First-principles data

* tetragonal HgHfPd (space group P4/nmm): SevenNet-l3i5 (machine-learned potential) heat of formation -0.43 eV atom⁻¹
* CsRbLi2Cl4 (space group Amm2): WC (remark: doubtful: it includes the strain energy of another functional's geometry) heat of formation -1.94 eV atom⁻¹